Calculated properties

CuO₆SrTe₂ in #15 was studied in r2SCAN+U, where its mean atoms-in-molecules (AIM) basin volume for Sr equals 17.8 Å3, its mean atoms-in-molecules (AIM) basin volume for Cu equals 10.7 Å3, its mean atoms-in-molecules (AIM) basin volume for Te equals 18.9 Å3 and its mean atoms-in-molecules (AIM) basin volume for O equals 16.6 Å3. Within r2SCAN+U, Ag₂F₈MnPb in #10 is found to have a mean atoms-in-molecules (AIM) basin volume for Ag of 19.8 Å3, a mean atoms-in-molecules (AIM) basin volume for Pb of 22.0 Å3, a mean atoms-in-molecules (AIM) basin volume for Mn of 6.3 Å3 and a mean atoms-in-molecules (AIM) basin volume for F of 13.3 Å3.